GeYSbTe4, sheet / LDA (remark: doubtful) / ionization potential: 6.19 eV
trigonal MoSSe (P-3m1, trigonal), sheet, 2 layers thick / PBE0@PBE (remark: doubtful) / ionization potential: 6.42 eV
cubic BaSrLiReO6 (F-43m, cubic), technetium replacing rhenium (TcRe), 1/4 substitution / PBE (remark: doubtful) / substitutional energy: 1.13 eV
trigonal Ti4S2Se3Te3 (P3m1, trigonal), antimony replacing titanium (SbTi) (next to 3 S and 3 Se), 6.25% Sb doping / r²SCAN+rVV10 / lattice parameter a: 3.572 angstrom / unit-cell parameter c: 26.00 angstrom / average distance from the dopant site to its 6 nearest neighbors: 2.736 angstrom / relative variation of the volume per atom: 1.346 %